compound	symmetry	system	method	remark	result
RhPt<sub>4</sub>Au<sub>4</sub>	#139	-	hybrid DFT (HSE06)	-	calculated VBM–CBM gap 0.00 eV
Sc2AsTe	P63/mmc	-2% biaxial strain in the (0001) plane	WC	-	average DOS within approximately ±0.2 eV of the Fermi level 0.527 states/eV per atom
WTa2	P-1	-	DFT (r2SCAN)	-	theoretical density 17.56 g/cm³; mean nearest-neighbour (NN) spacing 2.768 Å; unit-cell parameter a 2.839 Å; b 5.370 Å; lattice constant c 7.083 Å; average nearest-neighbor distance at the 8-coordinate Ta site 2.823 Å
HfZrCoNi	#38	under biaxial strain of -1% in the (001) plane	PBEsol+DMFT	-	largest long-lived d-shell local moment in the paramagnetic state 0.101 μ_B; maximum equal-time d-shell moment 1.426 μ_B; mass enhancement factor 1.117
YMg2Si2	C2/m	-	hybrid DFT (HSE06)	-	calculated VBM–CBM gap 0.00 eV
La<sub>6</sub>MoSe<sub>12</sub>	#148	-	BLYP	doubtful: it includes the strain energy of another functional's geometry	heat of formation -1.62 eV per atom
Ta4CP	C2/m	-	DFT (r2SCAN)	-	average nearest-neighbor distance at the 6-coordinate P site 2.381 Å
HfNbC<sub>2</sub>	#166	under biaxial strain of +2% in the (11-20) plane	HSEsol	doubtful: the average over energy may be far from the value at the Fermi level itself, and can even change the other way	average DOS within approximately ±0.2 eV of the Fermi level 0.281 states/eV per atom
PdCuGa2	Fm-3m	-	PET-OMAD-S (machine-learned potential)	-	heat of formation -0.30 eV per atom
PbSn<sub>4</sub>S<sub>5</sub>	#166	-	DFT-PBEsol	-	heat of formation -0.49 eV per atom
NbVIr<sub>2</sub>O<sub>8</sub>	#71	-	hybrid DFT (HSE06)	-	average DOS within approximately ±0.4 eV of the Fermi level 0.120 states/eV per atom; largest on-site spin moment 1.060 μ_B
Rb<sub>2</sub>KAu<sub>3</sub>Bi<sub>2</sub>	#166	under 3 GPa pressure	hybrid DFT (HSE06)	-	mean atomic volume 30.4 Å3/atom
Ca<sub>3</sub>La<sub>3</sub>Rh<sub>3</sub>PdPt<sub>2</sub>	#5	-	hybrid DFT (HSE06)	-	heat of formation -0.87 eV per atom
LuZnGa<sub>3</sub>	#107	-	AM05	-	mean atomic volume 17.7 Å3/atom
InBiSe<sub>2</sub>	#160	-	DFT (LDA)	-	calculated minimum direct energy gap 0.683 eV
RuCu<sub>3</sub>Al<sub>4</sub>	#65	-	DFT (r2SCAN)	-	unit-cell parameter a 5.800 Å; b 11.86 Å; lattice constant c 3.018 Å; theoretical density 6.391 g/cm³; mean nearest-neighbour (NN) spacing 2.558 Å
Tl<sub>3</sub>Ga<sub>3</sub>SeS<sub>2</sub>Te<sub>3</sub>	#1	under 3 GPa pressure	rVV10	-	lowest Γ-point phonon frequency excluding acoustic modes (imaginary reported as negative) 33.14 cm^-1
K<sub>4</sub>Rb<sub>2</sub>Au<sub>4</sub>BrCl	#119	-	WC	doubtful: it includes the strain energy of another functional's geometry	ΔE<sub>mix</sub> vs. I4/mmm Rb<sub>6</sub>Au<sub>4</sub>BrCl and I4/mmm K<sub>6</sub>Au<sub>4</sub>BrCl 1.123 meV/atom
LiInS<sub>2</sub>	#156	-	DFT (r2SCAN)	-	electron effective mass 0.60 m_0
A15 V<sub>3</sub>Co	-	-	hybrid DFT (HSE06)	-	mean atomic volume 12.1 Å3/atom
YScCu<sub>2</sub>O<sub>2</sub>Te<sub>2</sub>	#99	-	HSEsol	-	calculated minimum direct energy gap 1.993 eV
Y<sub>2</sub>Fe<sub>4</sub>Si<sub>3</sub>Ge	#38	under biaxial strain of +2.4% in the (001) plane	DFT (r2SCAN)	without LO-TO splitting	highest-frequency Γ mode without LO–TO splitting 411 cm^-1
CsKH<sub>2</sub>Br<sub>4</sub>	#97	at the lattice parameters of CsKH<sub>2</sub>Cl<sub>4</sub>	SevenNet-0+D3(BJ) (machine-learned potential)	without LO-TO splitting	highest-frequency Γ mode without LO–TO splitting 612 cm^-1
Cs<sub>2</sub>HgPbSe<sub>4</sub>	#82	-	DFT (r2SCAN)	without LO-TO splitting	highest-frequency Γ mode without LO–TO splitting 192 cm^-1